According to r2SCAN+rVV10, a free-standing (100) slab of polar orthorhombic (Pca21) HfO2 with 6 cation layers (polar axis c, 1×2 cell, bare, doped with 1 Nb for Hf and 1 N for O per 51 Å² cell, dopants in the outermost cation layer) (remark: not checked against measurements; the doped film is only metastable) has a mean Nb ECoN of 4.0, an avg. bond length (Nb) of 1.905 Å, a mean Nb Bader charge of 2.63 e, a mean number of cations bound to N of 4, an avg. bond length (N) of 2.170 Å and a mean N Bader charge of -1.58 e.